We ran MACE-MPA-0+D3(BJ) (machine-learned potential) on SnO₂ (P3₂21) and found that its energy of formation is -1.53 eV/atom. In the lab, SnO2 (rutile, P42/mnm) shows a formation enthalpy of -138.8 kcal/mol.